Simulation summary

rev-vdW-DF2 predicts that the reaction SiBr3* → SiBr2* + Br* on Si-terminated C49-TiSi2(021) (axes a < c < b) (remark: the saddle is mainly another motion than the bond's breaking) has a silicon-bromine distance in the activated complex (bond being broken) of 2.34 Å, an imaginary frequency of the transition state (magnitude, rigid slab) of 12 cm^-1, a transition-state net Bader charge of the adsorbate of -0.54 e and a zero-point energy contribution to the forward activation barrier of -0.02 eV.
r²SCAN on HSE06 geometries predicts that the oxygen-vacancy pair (O_N–V_Ga) in hexagonal GaN (charge -1, spin 1/2, about C1 symmetry, nucleus: Ga with 4 N at 1.92 to 1.95 Å, 1.92 Å from the atom with the most spin) has a ⁶⁹Ga quadrupolar coupling constant C_Q of 10.6 MHz and a Voronoi spin population of the atom of -0.006 electrons.
ωB97X-D3(BJ) gives a ligand-exchange intermediate for Al(C2H5)3(g) + AlH3(g) → AlH(C2H5)2(g) + AlH2(C2H5)(g) (singlet, with both the old and the new bonds) an entropy minus the summed entropies of the isolated reactants, all at 1 bar and 298 K of -164.2 J/(mol K), an Al-Al bond length for the extra bond linking the two reactants of 2.57 Å, a Mayer bond index of the additional Al–Al bond between the reactant fragments of 0.28 and a net Hirshfeld charge on the first reactant moiety of 0.08 e.
dielectric-dependent range-separated hybrid r²SCAN predicts that interstitial Ti inside the layer in free-standing monolayer 1T-PtSe2 has a stable charge state at midgap Fermi level of 0.00 e, a most positive stable charge state of 1 e and a lowest thermodynamically stable charge state of -1 e.
harmonic transition-state theory on r²SCAN+rVV10//rev-vdW-DF2 predicts that CH3NH2* → CH2NH2* + H* on the Mo/N-terminated β-Mo2N(001) surface (remark: the same calculation in rev-vdW-DF2 missed its lab check on barriers) has a log10(k_1/s⁻¹), forward step, T = 200 °C of 4.5, a log10(k_1/s⁻¹), forward step, T = 300 °C of 5.8, a log10(k_1/s⁻¹), forward step, T = 400 °C of 6.7 and a log10 of the reaction probability per gas-surface collision at 300 °C of 0.0.
CCSD(T)//ωB97X-D3(BJ) gives the electron-attachment-induced cleavage of vapor-phase MoI5 into neutral MoI4 and the atomic iodine anion (remark: not checked against measurements; some of this molecule's thresholds have a large triples correction) a 0 K thermochemical limit for the reaction of -2.30 eV.
DD-PBE0 on HSE06 geometries gives the vacancy-vacancy pair (V_In–V_P) in zinc-blende InP (charge -1, spin 1/2, about C3v symmetry, nucleus: In with 4 P at 2.56 to 2.58 Å, 4.01 Å from the atom with the most spin, mean of 6 alike) (remark: this charge is never the stable one) a Voronoi spin population of the atom of 0.006 electrons.
r2SCAN gives an O atom (bonded to 1 In and 2 Ga; 2.80 Å from the defect) at an O vacancy holding two H (charge +2; as one H on metal and a hydroxyl; the missing O was bonded to 2 In, 1 Ga and 1 Zn; nearest metals Ga at 1.8 Å, In at 2.2 Å, Zn at 2.5 Å, In at 2.5 Å and In at 3.6 Å) in a-In–Ga–Zn–O with cation ratio In:Ga:Zn = 2:3:1 (remark: not checked against measurements; a learned potential made the glass; without the cell's charged background, about 0.2 eV higher per unit of positive charge; with the core hole its sign may differ) an initial-state contribution to the O 1s binding energy shift from the average over O atoms in the defect-free film of 0.70 eV and a defect-induced initial-state shift in the O 1s binding energy of the same atom of 0.16 eV.
r²SCAN+rVV10 predicts that wurtzite GaN with Mg on 8.33% of the cation sites and Hf on 8.33% of the cation sites (stress-free, one quasi-random Ga40Mg4Hf4N48 cell) has a (Z*_11 + Z*_22)/2 of N, mean, with axis 3 along c of -2.66 e and a mean c-axis Born effective charge of N of -2.83 e.
DD-PBE0 on HSE06 geometries predicts that the germanium-zinc pair (Ge_Si–Zn_Si) in Si-I (charge -1, spin 1/2, about Cs symmetry, nucleus: Si with 3 Si at 2.33 to 2.36 Å and 1 Zn at 2.35 Å, 3.88 Å from the atom with the most spin, mean of 2 alike) (remark: sensitive to the k-mesh) has a Voronoi spin population of the atom of 0.033 electrons.
B2GP-PLYP-D3(BJ)//ωB97X-D3(BJ) gives the electron-attachment-induced cleavage of vapor-phase CoOI2 into neutral CoI2 and the atomic oxygen anion (remark: not checked against measurements; a ground state's spin is unsure) a 0 K thermochemical limit for the reaction of 0.76 eV.
HSE06 gives the zirconium self-interstitial in monoclinic ZrO2 (P21/c) (charge -1, spin 1/2, about C1 symmetry, nucleus: Zr with 7 O at 2.10 to 2.36 Å and 1 Zr at 2.63 Å, 5.11 Å from the atom with the most spin) (remark: not checked against measurements) a ⁹¹Zr quadrupole coupling constant C_Q of 43.6 MHz and a η_Q of 0.27.
transition-state theory on rev-vdW-DF2//r²SCAN+rVV10 predicts that the reaction MoCl5 → MoCl4* + Cl* at a full inhibitor layer of isopropanol (bound by iPrOH → C3H7O* + ½ H2; 4.0 per nm²), less one molecule per cell, on bare W(110) (1.48 nm² cell, gas at 10 Pa) (remark: not checked against measurements; from a constrained structure, not a true saddle; the inhibitors move aside, over an unknown barrier; with estimated vibrations) has a log10 γ (γ = reaction probability per collision) at 400 °C of 0.0.
rev-vdW-DF2 predicts that CHOH_ads → HCO_ads + H_ads on silicon-terminated NiSi2(111) (remark: not checked against measurements) has a reaction energy relative to isolated adsorbed species, without coadsorbate interactions of -0.53 eV.
RPBE ΔSCF on r²SCAN+rVV10 geometries predicts that a C atom (bonded to H, 2 C and Mg, and to Ir of the surface) of intact adsorbed MgCp2 on Ir(111), with a quarter layer of O in fcc hollows (2×2) (coverage 0.98 per nm²) (remark: its lab check passed, but had no case like this; partly dissociated, with a bond stretched by over 18%) has a binding energy of the C 1s photoemission line (zero at the Fermi level, calibrated using one measured line) of 284.01 eV.
LAK on r²SCAN geometries gives an O atom (bonded to 3 In and 1 Zn; 3.59 Å from the defect) at interstitial H (charge +1; as a hydroxyl; nearest metals Ga at 2.3 Å, Zn at 2.4 Å, Ga at 2.7 Å, Zn at 2.9 Å and Ga at 3.6 Å) in a-In–Ga–Zn–O with cation ratio In:Ga:Zn = 1:1:2 (remark: such values missed their lab check; a learned potential made the glass) a ¹⁷O quadrupole coupling constant (C_Q) of 2.78 MHz.
HSE06+D3(BJ)//r²SCAN+rVV10 predicts that an adsorbed manganese cluster of 2 atoms on single-layer WS2 (lowest form found, unreacted with the surface) (remark: the same calculation in r2SCAN+rVV10 missed its lab check; rests on an intact structure that is metastable against reacting with the surface; its magnetic state differs between methods) has a binding energy per atom relative to isolated adatoms (positive = bound) of 0.36 eV, a ΔE for detaching one adatom to infinite separation on the surface of 0.72 eV and an E_b = (E_slab + n E_atom − E_cluster/slab)/n of 0.80 eV.
PBEsol ΔSCF on r²SCAN+rVV10 geometries predicts that an O atom (in O2; bonded to O, and to Si of the surface) of reacted O3 (split into O (on Si) and O2 (on N and Si)) on adsorbate-free β-Si3N4(0001) (coverage 0.67 per nm²) (remark: its lab check passed, but had no case like this; the surface is metastable, as it has a lower form; other products may be lower; less sure, as electrons probably drifted into a level that the hole pulls down) has a BE(O 1s) relative to E_vac of the surface prior to adsorption (single-line experimental calibration) of 536.59 eV.
r²SCAN on r²SCAN+rVV10 geometries gives a surface Cu atom (bonded to 9 Cu, and to F of the adsorbate; 0.1 Å above the adsorbate-free surface's top heavy atom; one of 2 alike) beside intact adsorbed HfF4 on clean (111) surface of copper (coverage 1.14 per nm²) a Bader charge on Cu in the ground state of 0.17 e and a Bader charge of Cu with the core hole (hole charge included) of 0.67 e.
HSE06 predicts that O interstitial in amorphous In-Ga-O (In:Ga = 3:1) (at a site where it rests at charge 0 as a peroxide ion, with O bonded to In at 2.13 Å, In at 2.32 Å, In at 2.38 Å, and O bonded to In at 2.14 Å, In at 2.15 Å) (remark: a learned potential made the glass; not checked against measurements, and a related check on crystals missed; a single hole may be bound too weakly; one site in one model; includes a lasting rearrangement of the glass) has a (0/-) defect level below the bottom of the conduction band of 0.65 eV, a (-/2-) defect level below the bottom of the conduction band of 1.09 eV, a (0/-) defect level above the top of the valence band of 1.62 eV and a (-/2-) defect level above the top of the valence band of 1.18 eV.
scalar-relativistic r²SCAN gives an isolated pair of neutral K and Pb atoms (lowest electronic state found, spin-unrestricted) a twice the total spin projection (2S_z) at 0.7 Å of 3, a twice the total spin projection (2S_z) at 0.8 Å of 3, a twice the total spin projection (2S_z) at 0.9 Å of 1, a twice the total spin projection (2S_z) at 1 Å of 1, a twice the total spin projection (2S_z) at 1.1 Å of 1 and a twice the total spin projection (2S_z) at 1.2 Å of 1.
r²SCAN ΔSCF on r²SCAN+rVV10 geometries gives a C atom (in C4H12NSi; bonded to 2 H, N and C; one of 2 alike) of reacted SiH3(NEt2) (split into C4H12NSi (on Co and Si) and H (on Co and Si)) on pristine CoSi2(111) terminated by a complete Si–Co–Si triple layer (coverage 0.91 per nm²) (remark: not checked against measurements; other products may be lower) a core-level C 1s binding-energy shift (relative to C bonded to 2 H, N and C in gaseous SiH3(NEt2), after adding the adsorbate-free surface's work function) of -0.53 eV, an initial-state part of the C 1s shift (relative to C bonded to 2 H, N and C in gaseous SiH3(NEt2), after adding the adsorbate-free surface's work function) of 1.49 eV and a final-state (screening) part of the C 1s shift (relative to C bonded to 2 H, N and C in gaseous SiH3(NEt2), after adding the adsorbate-free surface's work function) of -2.02 eV.
harmonic transition-state theory on RPBE//rev-vdW-DF2 predicts that the reaction of adsorbed Ta(C2H5)Br4 with adsorbed H to form adsorbed TaBr4 and adsorbed C2H6 on the Al-terminated (110) facet of Al3Ta has a log10 of the backward rate constant in site⁻¹ s⁻¹ at 300 °C and unit coverages of -8.0.
r²SCAN-D4//ωB97X-D3(BJ) predicts that gaseous YH2(NH2) (name: amidodihydridoyttrium) (remark: not checked against measurements) has a vertical IE of 8.57 eV, an adiabatic ionization energy (AIE) including structural rearrangement of the cation of 6.77 eV, a VEA of 0.48 eV, an EA_adiab of 0.69 eV and a VDE of the anion of 0.79 eV.